First-principles data

r²SCAN + harmonic transition-state theory gives interstitial C (C_i) diffusion in NbSi2 (niobium disilicide) (P6222) (in the fastest direction, within the (001) plane) (remark: not checked against measurements) a log10 diffusivity (m²/s, T = 100 °C) of -21.2, a log10 diffusivity (m²/s, T = 400 °C) of -14.6, a log10 diffusivity (m²/s, T = 800 °C) of -11.5, an Arrhenius activation energy Ea of diffusion at 400 °C of 1.11 eV and a log₁₀ of the diffusivity prefactor in m²/s at 400 °C of -6.3.

PBEsol + harmonic transition-state theory on rescaled r²SCAN geometries and vibrations gives interstitial Ar (Ar_i) diffusion in TaN (tantalum(III) nitride) (P-6m2) (at rest Ar takes a site of N and pushes that atom out, in the fastest direction, along [001]) (remark: not checked against measurements; the small cell strains the interstitial, raising its energy; a lower, broken-up form of the interstitial isn't counted; the small cell strains the saddle, raising its energy; a lower path may have been missed; most of the impurity would be trapped at vacancies, so a measured diffusivity would be lower; reaching this path from the most stable site may cost more) a log10 diffusivity (m²/s, T = 100 °C) of -36.4, a log10 diffusivity (m²/s, T = 400 °C) of -23.3, a log10 diffusivity (m²/s, T = 800 °C) of -17.2, an Arrhenius activation energy Ea of diffusion at 400 °C of 2.17 eV and a log₁₀ of the diffusivity prefactor in m²/s at 400 °C of -7.0.

PBEsol + harmonic transition-state theory on rescaled r²SCAN geometries and vibrations gives interstitial Br (Br_i) diffusion in Cu (copper) (Fm-3m) (on the way Br takes a site of Cu and pushes that atom out) (remark: not checked against measurements; the small cell strains the interstitial, raising its energy; the small cell strains the saddle, raising its energy; one saddle of the network is mostly a move of host atoms, with an assumed prefactor; one hop wasn't confirmed by a DFT saddle, so a barrier may be higher; most of the impurity would be trapped at vacancies, so a measured diffusivity would be lower) a log10 diffusivity (m²/s, T = 100 °C) of -11.5, a log10 diffusivity (m²/s, T = 400 °C) of -9.8, a log10 diffusivity (m²/s, T = 800 °C) of -9.0, an Arrhenius activation energy Ea of diffusion at 400 °C of 0.27 eV and a log₁₀ of the diffusivity prefactor in m²/s at 400 °C of -7.7.

PBEsol + harmonic transition-state theory on rescaled r²SCAN geometries and vibrations gives one chlorine atom introduced into the amorphous Ta75Si25 structure (mean over cells, no tunneling) (remark: not checked against measurements; a most stable site has a host atom moved to another place, and a lower one may have been missed; the glass itself settled at a site, which makes this unsure; for H in metallic glasses such barriers are mostly above the measured ones; a learned potential made the glass; may be off by several orders of magnitude) a base-10 logarithm of the diffusivity in m²/s at 25 °C of -46.0, a base-10 logarithm of the diffusivity in m²/s at 100 °C of -38.1 and a base-10 logarithm of the diffusivity in m²/s at 400 °C of -24.0.

RPBE + harmonic transition-state theory on rescaled r²SCAN geometries and vibrations predicts that interstitial Cl (Cl_i) diffusion in TiB2 (titanium diboride) (P6/mmm) (in the fastest direction, within the (001) plane) (remark: not checked against measurements; the barrier for three-dimensional diffusion is at rougher settings; one hop wasn't confirmed by a DFT saddle, so a barrier may be higher; most of the impurity would be trapped at vacancies, so a measured diffusivity would be lower) has a log10 diffusivity (m²/s, T = 100 °C) of -21.3, a log10 diffusivity (m²/s, T = 400 °C) of -14.7, a log10 diffusivity (m²/s, T = 800 °C) of -11.6, an Arrhenius activation energy Ea of diffusion at 400 °C of 1.10 eV and a log₁₀ of the diffusivity prefactor in m²/s at 400 °C of -6.4.

r²SCAN+rVV10 + harmonic transition-state theory on rescaled r²SCAN geometries and vibrations gives interstitial B (B_i) diffusion in RuO2 (ruthenia) (P42/mnm) (in the fastest direction, along [001]) (remark: not checked against measurements; run without spin, though r2SCAN would give the crystal moments) a log10 diffusivity (m²/s, T = 100 °C) of -24.4, a log10 diffusivity (m²/s, T = 400 °C) of -16.2, a log10 diffusivity (m²/s, T = 800 °C) of -12.4, an Arrhenius activation energy Ea of diffusion at 400 °C of 1.36 eV and a log₁₀ of the diffusivity prefactor in m²/s at 400 °C of -6.0.

RPBE + harmonic transition-state theory on rescaled r²SCAN geometries and vibrations gives interstitial Ar (Ar_i) diffusion in ScAl (Pm-3m) (remark: not checked against measurements; the whole cell distorts at a saddle, so it may depend much on the cell's size; most of the impurity would be trapped at vacancies, so a measured diffusivity would be lower) a log10 diffusivity (m²/s, T = 100 °C) of -12.8, a log10 diffusivity (m²/s, T = 400 °C) of -9.8, a log10 diffusivity (m²/s, T = 800 °C) of -8.4, an Arrhenius activation energy Ea of diffusion at 400 °C of 0.50 eV and a log₁₀ of the diffusivity prefactor in m²/s at 400 °C of -6.0.

RPBE + harmonic transition-state theory on rescaled r²SCAN geometries and vibrations predicts that one carbon atom introduced into the amorphous TaN structure (mean over cells, no tunneling) (remark: not checked against measurements; a most stable site has a host atom moved to another place, and a lower one may have been missed; an unconverged hop may be higher; leaves out a cell with no converged saddle; for H in metallic glasses such barriers are mostly above the measured ones; a learned potential made the glass; may be off by several orders of magnitude) has a base-10 logarithm of the diffusivity in m²/s at 25 °C of -73.5, a base-10 logarithm of the diffusivity in m²/s at 100 °C of -60.0 and a base-10 logarithm of the diffusivity in m²/s at 400 °C of -36.1.

RPBE + harmonic transition-state theory on rescaled r²SCAN geometries and vibrations gives one chlorine atom introduced into the amorphous TiSi structure (mean over cells, no tunneling) (remark: not checked against measurements; a site's energy may be too low, if the glass itself settled; a most stable site has a host atom moved to another place, and a lower one may have been missed; one hop may have a higher saddle; a saddle's energy may be too low, if the glass itself settled; an unconverged hop may be higher; for H in metallic glasses such barriers are mostly above the measured ones; a learned potential made the glass; may be off by several orders of magnitude) a base-10 logarithm of the diffusivity in m²/s at 25 °C of -48.2, a base-10 logarithm of the diffusivity in m²/s at 100 °C of -39.9 and a base-10 logarithm of the diffusivity in m²/s at 400 °C of -25.3.

r²SCAN + harmonic transition-state theory gives interstitial He (He_i) diffusion in TiSi (titanium monosilicide) (Pnma) (in the slowest direction, along [001]) (remark: not checked against measurements) a log10 diffusivity (m²/s, T = 100 °C) of -20.6, a log10 diffusivity (m²/s, T = 400 °C) of -14.3, a log10 diffusivity (m²/s, T = 800 °C) of -11.4, an Arrhenius activation energy Ea of diffusion at 400 °C of 1.04 eV and a log₁₀ of the diffusivity prefactor in m²/s at 400 °C of -6.6.

RPBE + harmonic transition-state theory on rescaled r²SCAN geometries and vibrations gives interstitial He (He_i) diffusion in Ti2N (dititanium nitride) (P42/mnm) (in the fastest direction, along [001]) (remark: not checked against measurements; in at least one functional the barrier is too small to resolve; rough, as the barrier is comparable to kT) a log10 diffusivity (m²/s, T = 100 °C) of -7.4, a log10 diffusivity (m²/s, T = 400 °C) of -7.3, a log10 diffusivity (m²/s, T = 800 °C) of -7.3, an Arrhenius activation energy Ea of diffusion at 400 °C of 0.02 eV and a log₁₀ of the diffusivity prefactor in m²/s at 400 °C of -7.2.

r²SCAN + harmonic transition-state theory predicts that interstitial C (C_i) diffusion in TaSi2 (tantalum disilicide) (P6222) (in the fastest direction, along [001]) (remark: not checked against measurements; most of the impurity would be trapped at vacancies, so a measured diffusivity would be lower) has a log10 diffusivity (m²/s, T = 100 °C) of -16.7, a log10 diffusivity (m²/s, T = 400 °C) of -11.9, a log10 diffusivity (m²/s, T = 800 °C) of -9.6, an Arrhenius activation energy Ea of diffusion at 400 °C of 0.80 eV and a log₁₀ of the diffusivity prefactor in m²/s at 400 °C of -5.8.

r²SCAN+rVV10 + harmonic transition-state theory on rescaled r²SCAN geometries and vibrations gives interstitial I (I_i) diffusion in RhSi (rhodium monosilicide) (Pnma) (at rest I takes a site of Si and pushes that atom out, in the fastest direction, along [010]) (remark: not checked against measurements; the lowest interstitial has a host atom off its site, which may take a high barrier to reach; the small cell strains the interstitial, raising its energy; the small cell strains the saddle, raising its energy; one saddle of the network is mostly a move of host atoms, with an assumed prefactor; a lower path may have been missed; most of the impurity would be trapped at vacancies, so a measured diffusivity would be lower) a log10 diffusivity (m²/s, T = 100 °C) of -46.8, a log10 diffusivity (m²/s, T = 400 °C) of -29.1, a log10 diffusivity (m²/s, T = 800 °C) of -21.0, an Arrhenius activation energy Ea of diffusion at 400 °C of 2.93 eV and a log₁₀ of the diffusivity prefactor in m²/s at 400 °C of -7.2.

r²SCAN+rVV10 + harmonic transition-state theory on rescaled r²SCAN geometries and vibrations gives interstitial O (O_i) diffusion in NiSi (nickel monosilicide) (Pnma) (in the slowest direction, along [100]) (remark: not checked against measurements) a log10 diffusivity (m²/s, T = 100 °C) of -18.5, a log10 diffusivity (m²/s, T = 400 °C) of -13.1, a log10 diffusivity (m²/s, T = 800 °C) of -10.7, an Arrhenius activation energy Ea of diffusion at 400 °C of 0.89 eV and a log₁₀ of the diffusivity prefactor in m²/s at 400 °C of -6.4.

RPBE + harmonic transition-state theory on rescaled r²SCAN geometries and vibrations gives interstitial Cl (Cl_i) diffusion in HfN (hafnium(III) nitride) (Fm-3m) (at rest Cl takes a site of N and pushes that atom out) (remark: not checked against measurements; the small cell strains the interstitial, raising its energy; the small cell strains the saddle, raising its energy; most of the impurity would be trapped at vacancies, so a measured diffusivity would be lower) a log10 diffusivity (m²/s, T = 100 °C) of -30.7, a log10 diffusivity (m²/s, T = 400 °C) of -20.2, a log10 diffusivity (m²/s, T = 800 °C) of -15.3, an Arrhenius activation energy Ea of diffusion at 400 °C of 1.74 eV and a log₁₀ of the diffusivity prefactor in m²/s at 400 °C of -7.2.

PBEsol + harmonic transition-state theory on rescaled r²SCAN geometries and vibrations predicts that an extra B atom in amorphous Ti37Al27C36 (mean over cells, no tunneling) (remark: not checked against measurements; a most stable site has a host atom moved to another place, and a lower one may have been missed; for H in metallic glasses such barriers are mostly above the measured ones; a learned potential made the glass; may be off by several orders of magnitude) has a base-10 logarithm of the diffusivity in m²/s at 25 °C of -47.5, a base-10 logarithm of the diffusivity in m²/s at 100 °C of -39.3 and a base-10 logarithm of the diffusivity in m²/s at 400 °C of -24.6.

PBEsol + harmonic transition-state theory on rescaled r²SCAN geometries and vibrations predicts that interstitial B (B_i) diffusion in Ta (elemental tantalum) (P42/mnm) (in the fastest direction, within the (001) plane) (remark: the same calculation in r2SCAN missed its lab check on diffusivities) has a log10 diffusivity (m²/s, T = 100 °C) of -20.5, a log10 diffusivity (m²/s, T = 400 °C) of -13.8, a log10 diffusivity (m²/s, T = 800 °C) of -10.8, an Arrhenius activation energy Ea of diffusion at 400 °C of 1.11 eV and a log₁₀ of the diffusivity prefactor in m²/s at 400 °C of -5.6.

r²SCAN + harmonic transition-state theory predicts that C migration by the interstitial mechanism in Ta4N5 (I4/m) (on the way C takes a site of N and pushes that atom out, in the slowest direction, within the (001) plane) (remark: not checked against measurements; most of the impurity would be trapped at vacancies, so a measured diffusivity would be lower) has a log10 diffusivity (m²/s, T = 100 °C) of -59.9, a log10 diffusivity (m²/s, T = 400 °C) of -35.5, a log10 diffusivity (m²/s, T = 800 °C) of -24.1, an Arrhenius activation energy Ea of diffusion at 400 °C of 4.07 eV and a log₁₀ of the diffusivity prefactor in m²/s at 400 °C of -5.0.

RPBE + harmonic transition-state theory on rescaled r²SCAN geometries and vibrations gives one nitrogen atom introduced into the amorphous W64B20N16 structure (mean over cells, no tunneling) (remark: not checked against measurements; a site's energy may be too low, if the glass itself settled; a most stable site has a host atom moved to another place, and a lower one may have been missed; a cell of the glass isn't fully settled; the settled glass's own saddles weren't calculated, which makes the barrier unsure; exchange with the host's own atoms wasn't searched, and may be easier; for H in metallic glasses such barriers are mostly above the measured ones; a learned potential made the glass; may be off by several orders of magnitude) a base-10 logarithm of the diffusivity in m²/s at 25 °C of -45.7, a base-10 logarithm of the diffusivity in m²/s at 100 °C of -37.8 and a base-10 logarithm of the diffusivity in m²/s at 400 °C of -24.0.

RPBE + harmonic transition-state theory on rescaled r²SCAN geometries and vibrations predicts that C migration by the interstitial mechanism in Ta5N6 (P63/mcm) (at rest C takes a site of N and pushes that atom out, in the slowest direction, along [001]) (remark: not checked against measurements; the real crystal is probably full of vacancies, unlike this ideal one; most of the impurity would be trapped at vacancies, so a measured diffusivity would be lower) has a log10 diffusivity (m²/s, T = 100 °C) of -51.2, a log10 diffusivity (m²/s, T = 400 °C) of -31.0, a log10 diffusivity (m²/s, T = 800 °C) of -21.7, an Arrhenius activation energy Ea of diffusion at 400 °C of 3.35 eV and a log₁₀ of the diffusivity prefactor in m²/s at 400 °C of -6.0.

r²SCAN + harmonic transition-state theory gives interstitial O (O_i) diffusion in MoP (molybdenum monophosphide) (P-6m2) (in the fastest direction, nearly isotropic) (remark: not checked against measurements) a log10 diffusivity (m²/s, T = 100 °C) of -37.3, a log10 diffusivity (m²/s, T = 400 °C) of -23.1, a log10 diffusivity (m²/s, T = 800 °C) of -16.6, an Arrhenius activation energy Ea of diffusion at 400 °C of 2.36 eV and a log₁₀ of the diffusivity prefactor in m²/s at 400 °C of -5.5.

r²SCAN+rVV10 + harmonic transition-state theory on rescaled r²SCAN geometries and vibrations gives interstitial S (S_i) diffusion in TiSi2 (titanium disilicide) (Cmcm) (on the way S takes a site of Si and pushes that atom out, in the slowest direction, along [010]) (remark: not checked against measurements; an unconverged hop may be higher; most of the impurity would be trapped at vacancies, so a measured diffusivity would be lower) a log10 diffusivity (m²/s, T = 100 °C) of -24.1, a log10 diffusivity (m²/s, T = 400 °C) of -16.2, a log10 diffusivity (m²/s, T = 800 °C) of -12.7, an Arrhenius activation energy Ea of diffusion at 400 °C of 1.29 eV and a log₁₀ of the diffusivity prefactor in m²/s at 400 °C of -6.6.

PBEsol + harmonic transition-state theory on rescaled r²SCAN geometries and vibrations gives one fluorine atom introduced into the amorphous Ta75Si25 structure (mean over cells, no tunneling) (remark: not checked against measurements; a most stable site has a host atom moved to another place, and a lower one may have been missed; for H in metallic glasses such barriers are mostly above the measured ones; a learned potential made the glass; may be off by several orders of magnitude) a base-10 logarithm of the diffusivity in m²/s at 25 °C of -32.5, a base-10 logarithm of the diffusivity in m²/s at 100 °C of -27.3 and a base-10 logarithm of the diffusivity in m²/s at 400 °C of -18.1.

r²SCAN+rVV10 + harmonic transition-state theory on rescaled r²SCAN geometries and vibrations gives interstitial S (S_i) diffusion in TiAl3 (titanium trialuminide) (I4/mmm) (in the fastest direction, within the (001) plane) (remark: not checked against measurements; one saddle of the network is mostly a move of host atoms, with an assumed prefactor; most of the impurity would be trapped at vacancies, so a measured diffusivity would be lower) a log10 diffusivity (m²/s, T = 100 °C) of -14.8, a log10 diffusivity (m²/s, T = 400 °C) of -11.0, a log10 diffusivity (m²/s, T = 800 °C) of -9.3, an Arrhenius activation energy Ea of diffusion at 400 °C of 0.63 eV and a log₁₀ of the diffusivity prefactor in m²/s at 400 °C of -6.3.

r²SCAN + harmonic transition-state theory gives S migration by the interstitial mechanism in ZrSi2 (Cmcm) (at rest S takes a site of Si and pushes that atom out, in the slowest direction, along [010]) (remark: not checked against measurements; one saddle of the network is mostly a move of host atoms, with an assumed prefactor; most of the impurity would be trapped at vacancies, so a measured diffusivity would be lower) a log10 diffusivity (m²/s, T = 100 °C) of -37.4, a log10 diffusivity (m²/s, T = 400 °C) of -23.8, a log10 diffusivity (m²/s, T = 800 °C) of -17.5, an Arrhenius activation energy Ea of diffusion at 400 °C of 2.26 eV and a log₁₀ of the diffusivity prefactor in m²/s at 400 °C of -6.8.

RPBE + harmonic transition-state theory on rescaled r²SCAN geometries and vibrations gives S migration by the interstitial mechanism in RhAl (Pm-3m) (remark: not checked against measurements; the small cell strains the interstitial, raising its energy; the small cell strains the saddle, raising its energy; most of the impurity would be trapped at vacancies, so a measured diffusivity would be lower) a log10 diffusivity (m²/s, T = 100 °C) of -14.4, a log10 diffusivity (m²/s, T = 400 °C) of -11.0, a log10 diffusivity (m²/s, T = 800 °C) of -9.5, an Arrhenius activation energy Ea of diffusion at 400 °C of 0.55 eV and a log₁₀ of the diffusivity prefactor in m²/s at 400 °C of -6.9.

r²SCAN + harmonic transition-state theory predicts that an extra Ar atom in amorphous Ru50Ta50 (mean over cells, no tunneling) (remark: not checked against measurements; a site's energy may be too low, if the glass itself settled; a most stable site has a host atom moved to another place, and a lower one may have been missed; the chain of hops may not join up in DFT; for H in metallic glasses such barriers are mostly above the measured ones; a learned potential made the glass; may be off by several orders of magnitude) has a base-10 logarithm of the diffusivity in m²/s at 25 °C of -53.2, a base-10 logarithm of the diffusivity in m²/s at 100 °C of -43.9 and a base-10 logarithm of the diffusivity in m²/s at 400 °C of -27.4.

RPBE + harmonic transition-state theory on rescaled r²SCAN geometries and vibrations predicts that interstitial F (F_i) diffusion in Ti2CN (I41/amd) (at rest F takes a site of N and pushes that atom out, in the slowest direction, within the (001) plane) (remark: not checked against measurements; the lowest interstitial has a host atom off its site, which may take a high barrier to reach; in the undisturbed crystal it would dissolve less, bind to vacancies much more strongly and perhaps move faster; most of the impurity would be trapped at vacancies, so a measured diffusivity would be lower; reaching this path from the most stable site may cost more) has a log10 diffusivity (m²/s, T = 100 °C) of -39.3, a log10 diffusivity (m²/s, T = 400 °C) of -25.2, a log10 diffusivity (m²/s, T = 800 °C) of -18.6, an Arrhenius activation energy Ea of diffusion at 400 °C of 2.35 eV and a log₁₀ of the diffusivity prefactor in m²/s at 400 °C of -7.6.

r²SCAN + harmonic transition-state theory gives interstitial C (C_i) diffusion in Pd2Si (dipalladium silicide) (P-62m) (in the slowest direction, within the (001) plane) (remark: not checked against measurements; one saddle of the network is mostly a move of host atoms, with an assumed prefactor; one hop wasn't confirmed by a DFT saddle, so a barrier may be higher) a log10 diffusivity (m²/s, T = 100 °C) of -26.2, a log10 diffusivity (m²/s, T = 400 °C) of -17.4, a log10 diffusivity (m²/s, T = 800 °C) of -13.4, an Arrhenius activation energy Ea of diffusion at 400 °C of 1.44 eV and a log₁₀ of the diffusivity prefactor in m²/s at 400 °C of -6.7.

PBEsol + harmonic transition-state theory on rescaled r²SCAN geometries and vibrations gives P migration by the interstitial mechanism in MoN (Pnma) (at rest P takes a site of N and pushes that atom out, in the fastest direction, along [001]) (remark: not checked against measurements; the small cell strains the interstitial, raising its energy; the small cell strains the saddle, raising its energy; one saddle of the network is mostly a move of host atoms, with an assumed prefactor; a lower path may have been missed; most of the impurity would be trapped at vacancies, so a measured diffusivity would be lower; reaching this path from the most stable site may cost more) a log10 diffusivity (m²/s, T = 100 °C) of -51.9, a log10 diffusivity (m²/s, T = 400 °C) of -31.7, a log10 diffusivity (m²/s, T = 800 °C) of -22.3, an Arrhenius activation energy Ea of diffusion at 400 °C of 3.36 eV and a log₁₀ of the diffusivity prefactor in m²/s at 400 °C of -6.6.

r²SCAN+rVV10 + harmonic transition-state theory on rescaled r²SCAN geometries and vibrations predicts that interstitial O (O_i) diffusion in HfB2 (hafnium diboride) (P6/mmm) (in the slowest direction, within the (001) plane) (remark: not checked against measurements; most of the impurity would be trapped at vacancies, so a measured diffusivity would be lower) has a log10 diffusivity (m²/s, T = 100 °C) of -20.8, a log10 diffusivity (m²/s, T = 400 °C) of -14.5, a log10 diffusivity (m²/s, T = 800 °C) of -11.6, an Arrhenius activation energy Ea of diffusion at 400 °C of 1.04 eV and a log₁₀ of the diffusivity prefactor in m²/s at 400 °C of -6.7.

RPBE + harmonic transition-state theory on rescaled r²SCAN geometries and vibrations predicts that interstitial O (O_i) diffusion in V2N (divanadium nitride) (P-31m) (in the fastest direction, within the (001) plane) (remark: not checked against measurements; one saddle of the network is mostly a move of host atoms, with an assumed prefactor) has a log10 diffusivity (m²/s, T = 100 °C) of -26.4, a log10 diffusivity (m²/s, T = 400 °C) of -17.7, a log10 diffusivity (m²/s, T = 800 °C) of -13.7, an Arrhenius activation energy Ea of diffusion at 400 °C of 1.44 eV and a log₁₀ of the diffusivity prefactor in m²/s at 400 °C of -7.0.